Simulation summary

Sc4ZrN4 [I4/m] by PBEsol -> volume 12.6 Å3/atom
joséite-A (Bi$_{4}$TeS$_{2}$) by r²SCAN+D4, with independent particles -> optical constant k of the film at 248 nm 2.45, 248 nm refractive index (RI) of the film 1.07
La4O4Se3 [Amm2] by an optimally tuned hybrid (PBE-based) -> optimally tuned α$_{SR}$ 29.9 %, spread of the Wannier function used for tuning 2.69 Å²
Tb$_{2}$MgGe$_{3}$ (terbium magnesium germanide) [Pnma, orthorhombic] by r2SCAN (remark: 4f levels left out) -> calculated band-gap energy 0.00 eV